Relaxed structures from a DFT study of randomly placed Pt atoms on Al sites in Al (Fm-3m); 12.0 per 100 lattice sites

They can include metastable forms, forms that only their symmetry keeps from distorting, and reference structures, such as a clean host or a free molecule. Many lattices were held, and may come from another functional. Learned potentials proposed many of the starting structures, and made any amorphous part.

A periodic cell (183 Al and 25 Pt atoms), relaxed in PBEsol with the lattice free:
208
Lattice="3.9626 -9.9814 9.9173 3.9103 -7.9707 -11.8655 13.8117 5.9962 0.0298" pbc="T T T"
Al 3.92 -7.957 -11.812
Al 5.917 -7.999 -9.955
Al 11.864 -6.043 -9.94
Al 17.687 -3.96 -9.896
Al 10.104 -3.948 -9.884
Al 13.555 -3.883 -9.863
Al 15.734 -2.06 -9.893
Pt 8.007 -6.19 -9.82
Pt 5.893 -9.941 -8.165
Al 5.933 -5.888 -8.088
Al 7.873 -4.042 -8.069
Al 9.792 -9.969 -7.863
Al 4.064 -7.962 -7.869
Al 7.762 -8.002 -7.869
Al 11.823 -8.004 -7.899
Al 9.854 -5.981 -7.946
Al 13.752 -5.89 -7.91
Al 15.782 -3.939 -7.858
Al 13.676 -2.001 -7.897
Al 17.83 -5.927 -7.848
Pt 11.785 -4.053 -7.824
Al 15.784 -0.007 -7.813
Al 7.672 -10.008 -6.004
Al 9.772 -4.048 -5.954
Al 17.919 -4.003 -5.959
Al 7.904 -2.035 -5.96
Al 9.838 -11.97 -5.886
Al 11.822 -9.976 -5.873
Pt 5.922 -8.074 -5.862
Al 9.794 -7.962 -5.949
Al 13.774 -7.894 -5.861
Al 4.102 -6.007 -5.925
Al 7.755 -6.006 -5.896
Al 11.78 -5.94 -5.894
Al 15.756 -5.923 -5.945
Al 5.961 -3.984 -5.904
Al 13.743 -3.952 -5.906
Al 11.704 -2.01 -5.856
Al 15.786 -2.003 -5.907
Al 13.781 -0.019 -5.918
Pt 5.918 -12.035 -5.788
Al 17.792 -7.903 -5.839
Al 15.801 -12.002 -3.972
Al 9.744 -9.968 -3.98
Al 4.023 -7.971 -4.02
Al 7.811 -7.972 -3.972
Al 15.817 0.058 -4.001
Al 9.842 -13.994 -3.902
Al 7.858 -11.98 -3.892
Al 11.85 -12.035 -3.861
Al 5.903 -10.019 -3.877
Al 13.843 -10.021 -3.881
Al 11.818 -7.964 -3.879
Al 19.701 -8.003 -3.871
Al 15.806 -7.891 -3.912
Pt 5.931 -6.023 -3.869
Al 9.806 -5.989 -3.945
Al 17.77 -5.954 -3.871
Al 13.794 -5.907 -3.883
Al 4.028 -4.057 -3.929
Al 15.82 -3.979 -3.94
Al 11.777 -3.931 -3.872
Al 5.913 -2.037 -3.918
Al 13.724 -1.953 -3.904
Al 7.977 -0.021 -3.924
Al 11.718 -0.009 -3.935
Al 13.779 1.953 -3.95
Al 17.778 -9.985 -3.82
Al 7.773 -3.997 -3.789
Al 9.755 -2.051 -3.843
Pt 15.726 -14.051 -2.099
Pt 9.848 -4.151 -2.071
Pt 7.727 -1.86 -2.149
Pt 7.842 -9.969 -1.987
Al 9.784 -8.018 -2.001
Al 4.006 -5.962 -1.996
Al 7.784 -5.973 -1.955
Al 11.78 -5.944 -1.953
Al 1.918 -4.011 -1.988
Al 3.905 -2.048 -2.05
Al 15.833 -1.909 -1.976
Al 5.931 0.057 -1.961
Pt 9.938 0.334 -1.985
Al 11.801 2.124 -1.99
Al 13.781 4.056 -1.975
Al 7.875 -14.007 -1.933
Al 13.906 -12.064 -1.901
Al 17.635 -12.021 -1.88
Al 5.932 -11.927 -1.894
Al 9.847 -11.94 -1.94
Al 11.849 -10.005 -1.932
Pt 19.77 -10.004 -1.941
Al 15.787 -9.948 -1.936
Al 5.91 -8.007 -1.947
Al 13.858 -7.935 -1.946
Al 17.732 -7.932 -1.921
Pt 15.754 -5.828 -1.884
Al 17.731 -3.952 -1.949
Al 13.816 -3.929 -1.935
Al 11.569 -1.931 -1.86
Al 13.782 0.03 -1.943
Al 9.915 -15.916 -1.826
Al 11.834 -14.056 -1.769
Pt 5.788 -4.043 -1.761
Al 8.007 -3.79 -0.228
Al 8.055 -0.14 -0.17
Pt 4.042 -7.956 -0.097
Al 1.99 -1.987 -0.091
Al 5.935 -2.027 -0.078
Pt 11.723 4.02 -0.079
Al 7.822 -15.974 0.04
Pt 9.768 -13.771 0.032
Al 7.864 -11.978 0.041
Al 11.845 -11.966 0.032
Al 5.905 -9.963 0.007
Al 9.811 -9.935 0.006
Al 13.818 -9.947 0
Al 17.822 -9.943 0.028
Al 7.9 -7.957 -0.022
Al 19.685 -7.96 0.003
Al 11.818 -7.945 -0.003
Al 15.765 -7.898 0.049
Al 9.817 -5.977 -0.026
Al 17.724 -5.974 0.032
Al 13.813 -5.922 0.008
Al 3.909 -3.969 0.009
Al 11.737 -3.943 -0.028
Al 15.817 -3.911 0.032
Al 13.775 -1.961 -0.007
Al 3.982 -0.022 -0.021
Al 11.726 0.009 0.003
Al 15.844 -0.008 0.026
Al 5.973 1.989 0.045
Al 9.837 2.125 -0.01
Al 13.733 2.076 0.01
Pt 15.822 -11.653 0.094
Al 5.931 -5.952 0.062
Pt 9.921 -2.013 0.302
Al 7.857 -14.011 2.044
Al 5.927 -11.981 2.033
Al 9.855 -11.99 2.009
Al 13.871 -12.038 1.956
Al 11.87 -9.997 1.992
Al 5.885 -7.984 1.98
Al 9.894 -7.982 2.018
Al 13.795 -7.951 2.048
Al 17.759 -7.974 2.031
Al 3.942 -5.982 1.992
Al 7.916 -5.957 1.976
Al 11.81 -5.965 2.003
Al 1.942 -3.975 1.956
Al 5.945 -3.968 2.014
Al 13.794 -3.955 1.988
Al 17.754 -3.964 1.978
Al 3.959 -2.057 1.962
Al 7.913 -2.023 1.994
Al 11.867 -1.976 2.042
Al 15.818 -1.98 2.008
Al 5.965 -0.056 1.961
Al 9.868 0.017 2.012
Al 13.801 0.062 1.991
Al 11.758 2.105 1.954
Al 7.887 -9.975 2.059
Al 15.74 -9.916 2.09
Al 15.792 -5.958 2.096
Al 9.893 -3.991 2.057
Pt 13.718 -10.1 3.925
Al 7.869 -12.037 4.02
Al 5.9 -9.963 4.019
Al 9.874 -10.007 4.042
Al 3.924 -8.016 4.03
Al 7.916 -7.992 4.042
Pt 19.672 -7.949 3.989
Al 5.912 -5.998 3.997
Al 17.763 -5.993 4.034
Al 3.849 -3.984 4.01
Al 7.937 -4.017 4.002
Al 15.788 -3.98 4.033
Al 11.864 0.033 3.988
Al 15.785 -0.037 4.035
Al 11.856 -8.017 4.065
Al 15.704 -7.971 4.064
Al 9.935 -6.054 4.112
Al 13.795 -5.889 4.077
Al 11.881 -4 4.095
Al 9.925 -2.01 4.086
Al 13.852 -2.01 4.054
Al 5.912 -12.023 5.939
Pt 11.9 -6.035 5.911
Al 15.814 -5.932 5.942
Al 7.937 -10.011 5.995
Pt 9.906 -8.188 5.955
Al 5.888 -8.039 5.979
Al 13.823 -7.939 5.972
Al 3.927 -5.971 5.978
Al 7.896 -6.028 5.99
Al 9.904 -4.033 6.002
Pt 17.767 -4.045 5.998
Al 15.806 -2.077 6.005
Al 11.921 -1.967 6.01
Pt 13.901 -3.874 6.134
Al 5.897 -9.952 7.938
Al 7.95 -7.97 7.948
Al 11.851 -7.921 7.87
Al 9.914 -6.046 7.878
Al 13.811 -5.882 7.878
Al 3.936 -8.01 7.96
Al 15.811 -3.992 8.031

A periodic cell (183 Al and 25 Pt atoms), relaxed in PBEsol with the lattice free:
208
Lattice="3.9642 -7.8892 -11.8958 -11.8576 3.9734 -7.9378 7.9237 11.8969 -4.0088" pbc="T T T"
Al -0.036 6.153 -21.919
Al -1.932 4.022 -21.801
Al -3.941 0.035 -19.854
Al -1.974 2.001 -19.864
Al 0.049 4.029 -19.862
Al -5.925 -2.07 -19.828
Al -3.936 4.001 -19.848
Al -1.94 5.994 -19.849
Al 1.997 5.963 -19.803
Al 5.899 5.998 -19.817
Al 0.005 7.975 -19.845
Pt -0.146 2.032 -18.054
Al -5.858 -3.974 -17.859
Al -7.926 -2.099 -17.92
Al -3.928 -2.012 -17.897
Al -5.932 -0.007 -17.913
Al -1.938 0.03 -17.858
Al -3.986 2.009 -17.859
Al 5.912 3.998 -17.879
Al -3.955 5.995 -17.868
Al 2.038 7.946 -17.888
Al 0.021 9.984 -17.887
Al 3.912 1.899 -17.846
Al -1.889 3.993 -17.821
Pt 3.813 5.85 -17.778
Al -0.017 6.024 -17.84
Al -2.016 8.017 -17.847
Al 1.824 3.831 -17.7
Al 0.244 0.194 -16.11
Al -5.896 -1.992 -15.908
Al 1.961 -1.986 -15.892
Al -1.84 -1.885 -15.905
Al -7.85 -0.027 -15.949
Al -3.875 0.041 -15.894
Al 3.89 0.042 -15.9
Al -5.961 2.044 -15.906
Al 5.991 2.009 -15.913
Al -1.835 2.065 -15.938
Al -3.934 3.984 -15.917
Al 3.973 4.01 -15.886
Al 7.895 4.018 -15.866
Al -1.934 5.996 -15.869
Al 1.991 6.011 -15.893
Al 5.905 6 -15.908
Al 4.016 7.942 -15.904
Al -3.985 8.002 -15.897
Al 0.067 8.019 -15.895
Al 2.076 9.925 -15.871
Al -1.963 9.986 -15.903
Al -3.888 -3.949 -15.797
Al 0.008 -3.916 -15.847
Pt 2.2 2.017 -15.753
Pt 0.006 4.213 -15.774
Pt 3.899 -1.834 -13.955
Pt 0.015 -1.749 -13.995
Al 0.121 2.099 -14.031
Al -3.954 10.038 -13.954
Al -1.922 -3.901 -13.893
Al 1.969 -3.911 -13.879
Al -3.906 -1.909 -13.883
Al 1.961 0.038 -13.915
Al 5.878 0.048 -13.899
Al -5.895 0.058 -13.907
Al -1.818 0.126 -13.939
Al -7.93 2.034 -13.942
Al -3.895 2.055 -13.945
Al 7.949 2.063 -13.921
Al -5.953 3.987 -13.909
Al -1.893 3.981 -13.864
Al 1.984 3.996 -13.929
Al 5.855 4.031 -13.888
Al -3.935 5.941 -13.923
Al 0.071 6.009 -13.865
Al 7.88 6.002 -13.854
Al -5.966 7.941 -13.929
Pt 1.988 7.906 -13.918
Al 5.998 7.9 -13.854
Al -1.963 7.967 -13.907
Al 3.97 9.836 -13.883
Al 0.074 9.914 -13.905
Al -1.965 11.953 -13.911
Al 0.022 -5.958 -13.836
Al 3.966 2.075 -13.845
Pt 9.747 4.09 -13.772
Al 3.878 5.989 -13.849
Al 3.956 -3.91 -11.975
Al 1.937 -1.968 -11.955
Al 3.896 0.017 -11.951
Pt 2.075 1.946 -12.02
Al 9.917 6.01 -11.966
Al -3.942 7.927 -11.959
Pt 8.069 7.967 -12.033
Al -5.909 9.94 -11.964
Al -1.947 9.924 -11.958
Al -2.026 13.925 -11.988
Al 0.01 -3.926 -11.939
Al 5.882 -1.959 -11.947
Al -1.886 -1.921 -11.936
Al -7.813 0.033 -11.869
Al -3.885 0.049 -11.887
Al 0.066 0.143 -11.923
Al -9.881 1.959 -11.923
Al -5.892 2.028 -11.893
Al -1.945 2.022 -11.868
Al 5.948 1.994 -11.916
Al 0.102 3.868 -11.903
Al -7.945 4.005 -11.932
Al 7.866 3.975 -11.934
Al -5.921 5.909 -11.897
Al -1.881 5.923 -11.897
Pt 5.813 5.901 -11.939
Al 3.967 7.912 -11.902
Al 2.02 9.904 -11.91
Al -3.985 11.938 -11.935
Al 0.084 11.879 -11.937
Al 1.973 -5.979 -11.839
Al -3.882 3.975 -11.801
Al 3.832 4.044 -11.838
Al 1.917 5.993 -11.773
Al 0.085 7.956 -11.818
Al 7.877 6.02 -10.107
Al 2.002 -3.914 -9.967
Al 1.947 0.062 -9.96
Al -9.978 3.918 -9.996
Al 5.905 4.029 -9.958
Pt -0.055 5.98 -9.978
Al -1.972 7.95 -9.961
Al 6.064 7.979 -10.008
Al -3.939 9.945 -9.98
Al 4.005 9.885 -9.982
Al -0.008 13.894 -9.985
Al 0.007 -1.971 -9.909
Al 3.915 -1.913 -9.887
Al -1.984 0.028 -9.918
Al 5.856 0.036 -9.938
Al -5.874 0.086 -9.889
Pt -0.03 1.9 -9.917
Pt -3.987 1.987 -9.903
Al 3.918 2.03 -9.949
Al -7.954 2.055 -9.898
Al -5.905 3.949 -9.885
Al -1.765 3.948 -9.881
Al -7.941 5.867 -9.871
Al -3.935 5.975 -9.887
Al 4.034 6.043 -9.887
Al -5.925 7.902 -9.923
Pt 2.213 7.969 -9.887
Al 0.048 9.94 -9.925
Al -1.974 11.932 -9.934
Al 2.013 11.974 -9.907
Al 1.803 3.91 -9.847
Pt 8.082 7.886 -8.185
Al 1.901 5.984 -8.05
Al 0.043 7.929 -8.054
Pt 5.816 10.116 -8.082
Al -1.936 -1.97 -7.956
Al 1.936 -1.941 -7.96
Al -1.914 2.008 -7.999
Al 1.919 2.015 -7.965
Al -3.868 3.909 -7.975
Al 3.945 4.053 -8.018
Al -1.887 5.87 -7.996
Al 1.974 9.899 -7.958
Al 3.936 11.937 -8.014
Al -3.935 0.013 -7.905
Al -0.043 0.05 -7.946
Pt 3.862 0.073 -7.923
Al -5.873 1.984 -7.91
Al 5.893 1.978 -7.945
Pt -7.746 3.9 -7.932
Al -5.884 5.902 -7.92
Al 6.005 6.12 -7.91
Al -3.883 7.95 -7.904
Al 4.085 8.019 -7.936
Al -1.985 9.846 -7.878
Al -0.066 11.855 -7.839
Pt -0.013 3.946 -7.69
Al 7.746 9.767 -6.224
Pt -1.848 7.679 -6.102
Al 1.993 -3.919 -6.014
Al 1.937 0.017 -5.982
Al -1.978 0.067 -5.999
Al 3.899 2 -5.992
Al 1.989 3.943 -5.95
Al -3.891 5.918 -6.041
Al 0.039 5.91 -5.971
Al 3.944 5.98 -6.017
Al 1.984 7.92 -5.983
Al 4.072 9.901 -6.003
Al 5.958 11.92 -6.05
Al -0.024 -1.974 -5.938
Pt -3.883 2.005 -5.922
Al 0.055 1.98 -5.894
Al -5.867 3.922 -5.941
Al -1.968 3.906 -5.934
Pt 5.902 7.926 -5.814
Al -0.034 0.023 -4.023
Al -1.993 2.046 -3.956
Al 3.935 3.947 -3.972
Al 1.946 5.998 -3.979
Al 3.995 7.958 -3.997
Al 5.975 10.034 -3.982
Pt 1.976 2.046 -3.945
Al -0.004 3.999 -3.897
Al 3.959 5.931 -2.05
Al -0.002 1.949 -1.987
Al 1.97 3.902 -1.979
Pt 0.014 -0.054 -0.197

A periodic cell (183 Al and 25 Pt atoms), relaxed in PBEsol with the lattice free:
208
Lattice="-0.0059 7.8998 11.8922 -0.0186 -11.9312 7.9826 15.8035 0.0137 -0.0168" pbc="T T T"
Al 3.912 0.027 0.038
Al 7.905 -0.036 0.031
Al 11.818 -0.064 0.058
Al 0.035 -1.994 1.946
Al 3.876 -2.008 2.015
Pt 12.062 -2 1.973
Pt 7.858 -1.918 2.002
Al 5.951 -0.065 2
Al 1.938 -0.042 2.029
Al 9.875 0.016 1.994
Al 13.853 -0.021 1.979
Pt 0.058 -3.86 3.797
Al 9.898 -2.063 3.763
Al 7.929 -3.929 3.867
Al 11.835 -3.943 3.878
Al 11.861 -0.079 3.921
Al 9.867 1.982 3.927
Al 13.849 2.019 3.924
Al 1.932 -5.983 4.015
Al 5.928 -5.949 3.979
Al 3.933 -3.986 3.994
Al 1.89 -2.012 4.021
Al 5.954 -2.017 3.984
Al 13.905 -1.98 4.024
Al -0.002 0.044 3.989
Al 3.945 0.015 3.989
Al 7.897 -0.025 3.95
Al 1.98 1.984 3.962
Al 5.883 2.027 3.959
Al 14.062 -4.109 5.758
Al 11.863 -5.922 5.888
Al 1.839 -3.979 5.916
Al 11.849 -2.068 5.936
Al 9.904 -0.084 5.922
Al 11.84 1.93 5.928
Al 7.881 1.998 5.922
Al 1.892 -7.904 5.992
Al 5.913 -7.907 5.996
Al 9.85 -7.901 6.031
Al 13.862 -7.829 5.95
Pt 0.168 -5.954 6.001
Al 3.948 -5.971 6.023
Al 7.854 -5.926 6.003
Al 5.919 -3.996 6.007
Al 9.876 -3.996 5.953
Al 3.948 -2.022 5.966
Al 7.943 -2.044 5.971
Pt 15.77 -1.799 6.014
Al 1.969 -0.031 5.97
Al 5.908 -0.027 5.978
Al 13.798 0.001 5.969
Al 0.017 2.017 5.957
Al 3.912 2.045 6.023
Al 2.002 3.921 6.119
Pt 15.597 -8.14 7.928
Al 13.967 -5.997 7.928
Al 11.95 -4.074 7.909
Pt 7.868 -3.89 7.897
Al 1.923 -2.069 7.936
Al 13.863 -2.058 7.866
Al 9.929 -2.045 7.896
Al 7.877 -0.008 7.947
Pt 1.965 1.783 7.869
Al 9.909 1.911 7.912
Al 13.798 1.914 7.93
Al 5.908 1.996 7.925
Al 11.861 3.928 7.917
Al 7.928 3.96 7.924
Al 13.778 -9.969 7.958
Al 5.881 -9.932 7.995
Al 9.83 -9.921 7.999
Al 1.922 -9.823 7.986
Al 3.938 -7.944 8.024
Al 11.831 -7.854 7.97
Al 1.891 -6.095 7.973
Al 9.793 -5.928 7.994
Al 3.884 -4.058 8.004
Al 0.029 -4.045 7.994
Al 5.91 -2.032 7.977
Al 3.894 -0.093 7.95
Pt 11.92 -0.095 8.022
Al 0.014 0.011 7.975
Al 15.795 3.86 7.98
Pt 3.98 4.112 7.995
Al 7.833 -7.914 8.118
Al 5.988 -5.983 8.134
Al 3.916 1.992 9.801
Al 1.946 3.785 9.804
Al 0.012 -9.876 9.923
Al 11.866 -9.917 9.945
Al 9.905 -7.909 9.949
Al 13.829 -7.912 9.928
Pt 11.935 -5.878 9.9
Al 6.003 -3.977 9.926
Al 9.89 -4.006 9.869
Al 13.882 -4.013 9.912
Pt 3.937 -2.07 9.903
Al 7.955 -2.006 9.897
Al 11.859 -2.025 9.881
Al 9.875 -0.095 9.903
Al 13.793 -0.051 9.887
Al 1.893 0.006 9.868
Al 5.903 -0.027 9.896
Al 11.787 1.893 9.921
Al 7.898 1.977 9.936
Al 5.907 3.928 9.925
Al 13.779 3.927 9.892
Al 9.887 3.976 9.921
Al 0.027 5.94 9.865
Al 3.936 5.946 9.923
Al 7.915 5.906 9.93
Al 11.831 5.979 9.869
Al 3.898 -9.935 9.961
Al 7.832 -9.939 9.97
Pt 2.002 -8.068 9.999
Pt 5.793 -8.068 9.999
Al 0.155 -6.111 10.008
Al 3.853 -6.047 9.975
Pt 8.057 -5.929 10.038
Al 1.945 -3.985 9.961
Al 15.755 -1.996 9.978
Pt 15.641 1.925 10.035
Al 7.875 -7.908 11.832
Al 5.944 -6.037 11.798
Al 3.972 -3.971 11.85
Al 11.874 -3.984 11.834
Pt 9.889 -2.145 11.833
Al 3.898 0.004 11.789
Al -0.006 3.895 11.847
Al 1.952 5.872 11.835
Al 3.825 -7.92 11.931
Al 11.855 -7.919 11.896
Al 9.917 -5.995 11.899
Al 13.847 -6.006 11.88
Al 0.018 -3.988 11.91
Al 7.903 -3.991 11.899
Al 5.867 -1.987 11.861
Al 1.973 -1.908 11.904
Pt 13.768 -1.928 11.888
Al 7.906 -0.091 11.907
Al 11.809 -0.069 11.907
Al 15.725 0.002 11.909
Al 1.92 1.931 11.909
Al 9.826 1.944 11.888
Al 5.882 1.951 11.916
Al 13.775 1.986 11.903
Al 3.9 3.903 11.905
Al 5.9 5.907 11.902
Al 13.851 5.9 11.857
Al 0.121 -7.92 11.983
Pt 2.065 -5.828 12
Al 7.905 3.967 12.023
Al 11.817 3.954 11.997
Al 9.884 5.845 12.132
Al 2.012 -3.956 13.839
Al 9.891 -4.001 13.835
Al 13.828 -3.999 13.812
Pt 1.727 0.063 13.834
Al 9.862 -7.95 13.892
Al 13.858 -7.936 13.932
Al 0.092 -5.98 13.938
Al 3.911 -5.987 13.931
Al 7.864 -5.959 13.912
Al 11.868 -5.934 13.937
Al 5.862 -3.981 13.862
Al 7.89 -2.046 13.906
Al 11.861 -2.04 13.879
Al 15.762 -2.003 13.877
Al 3.827 -1.836 13.944
Al 9.879 -0.165 13.881
Al 5.886 -0.067 13.912
Al 13.754 -0.06 13.865
Al 7.869 1.875 13.887
Al 11.781 1.896 13.871
Al 15.698 1.992 13.943
Pt 9.857 3.687 13.887
Al 1.949 3.893 13.897
Al 5.87 3.936 13.892
Al 13.874 3.939 13.91
Al 5.853 -7.931 13.951
Al 3.844 1.812 13.976
Pt 11.907 -3.928 15.738
Pt 13.619 1.912 15.733
Al 5.885 -5.976 15.927
Al 9.902 -5.921 15.898
Al 13.827 -5.946 15.901
Al 0.116 -3.974 15.882
Al 7.869 -3.997 15.911
Al 3.832 -3.931 15.906
Al 9.896 -2.099 15.925
Al 5.801 -1.999 15.898
Al 13.85 -2.047 15.913
Al 1.943 -1.816 15.88
Al 7.906 -0.065 15.885
Al 11.815 -0.022 15.869
Al 15.681 0.06 15.871
Al 9.798 1.936 15.875
Al 1.979 -5.994 15.978
Pt 3.947 0.022 16.027
Pt 2.028 -4.013 17.924
Al 5.9 -4.008 17.887
Al 13.78 -4.003 17.867
Al 0.018 -2.053 17.859
Al 3.87 -1.982 17.923
Al 7.863 -2.012 17.907
Al 11.836 -2.013 17.866
Al 9.865 -4.048 17.956
Al 0.033 -4.044 19.839
